low-density amorphous InGaZnO₄ (5.53 g/cm³), O atom (bonded to 1 In and 2 Ga; 3.31 Å from the defect) at an O vacancy holding two H (charge +2; as one H on metal and a hydroxyl; the missing O was bonded to 3 In and 1 Ga; nearest metals Ga at 1.9 Å, In at 2.3 Å, In at 2.4 Å, In at 2.6 Å and In at 3.5 Å) by DFT-r2SCAN (remark: such values missed their lab check; a learned potential made the glass; includes a lasting rearrangement of the glass) -> oxygen-17 quadrupolar coupling C_Q 4.42 MHz, asymmetry ηQ of the quadrupole coupling tensor 0.38